Calculated properties

| crystal | space group | case | functional | result |
|---|---|---|---|---|
| BaAuSn | - | (100) film, about 10 Å thick (on the ordered crystal's own axes) | MS-PBEl | density of electronic states g(E) within roughly 0.2 eV on either side of the Fermi level 0.399 states/eV per atom |
| TiRhZn | P-3m1 | (11-20) surface, 8.7 Å film | r²SCAN | work function φ 4.24 eV |